Calculated properties

Calculations on cubic BaS (100) on a tetragonal HgCdTe₂ (001) [zincblende (100)] substrate with r2SCAN+rVV10 yield an interfacial work of separation of 0.47 J/m2, a d_min (film–substrate) of 2.71 Å and a dipole potential step across the interface of -1.20 eV.
Calculations on 1T-PtTe₂ (0001)/tetragonal PdSe (100) with r2SCAN+rVV10 with HSE06 band edges (remark: this method failed a lab check: a barrier's change between two metals on one substrate) yield a φ_Bn of 0.21 eV and a φ_Bp of 0.70 eV.
With HSE06, we obtain for S in place of Si at the interface of TiN(001) on Si(001) (1.35×10¹⁴ per cm²) (remark: a lone dopant may differ; an idealized interface; the same calculation in r2SCAN failed its lab check) an electron SBH of 0.71 eV and a p-type SBH of 0.44 eV.
With r2SCAN+rVV10 with HSE06 band edges, we obtain for cubic CsH (110) covered by monoclinic Cu₂SiS₃ (010) a VBO (Cu₂SiS₃ − CsH) of -0.66 eV and a CBO (Cu₂SiS₃ − CsH) of -1.37 eV.